DFT results

K₂P₂S₆ [Immm] was studied in the Bethe-Salpeter equation for an X-ray absorption spectrum (on r2SCAN's bands), where its Bethe–Salpeter P 1s photoabsorption cross section at the lowest-energy peak equals 0.51 Mb.

Within the Bethe-Salpeter equation for an X-ray absorption spectrum (on r2SCAN's bands), Ba₂GeP₂ [P2₁/c] (remark: at one of P's 2 sites) is found to have a Bethe–Salpeter P 1s photoabsorption cross section at the lowest-energy peak of 0.19 Mb.

CaH2P2O7 [C2/c] was studied in the Bethe-Salpeter equation for an X-ray absorption spectrum (on r2SCAN's bands), where its Bethe–Salpeter P 1s photoabsorption cross section at the lowest-energy peak equals 1.07 Mb.

Within the Bethe-Salpeter equation for an X-ray absorption spectrum (on r2SCAN's bands), Mg₂GaPN₄ [Pmn2₁] is found to have a Bethe–Salpeter P 1s photoabsorption cross section at the lowest-energy peak of 0.51 Mb.

Within the Bethe-Salpeter equation for an X-ray absorption spectrum (on r2SCAN's bands), Na₃Sr₃GaP₄ (sodium strontium gallium phosphide) [P6₃mc] (remark: at one of P's 2 sites) is found to have a Bethe–Salpeter P 1s photoabsorption cross section at the lowest-energy peak of 0.22 Mb.

YPS [Pnma] was studied in the Bethe-Salpeter equation for an X-ray absorption spectrum (on r2SCAN's bands), where its Bethe–Salpeter P 1s photoabsorption cross section at the lowest-energy peak equals 0.34 Mb.

Within the Bethe-Salpeter equation for an X-ray absorption spectrum (on r2SCAN's bands), HgPdP₂O₇ [C2/c] is found to have a Bethe–Salpeter P 1s photoabsorption cross section at the lowest-energy peak of 0.70 Mb.

RbLi₂P (rubidium lithium phosphide) [Pmmn] was studied in the Bethe-Salpeter equation for an X-ray absorption spectrum (on r2SCAN's bands), where its Bethe–Salpeter P 1s photoabsorption cross section at the lowest-energy peak equals 0.18 Mb.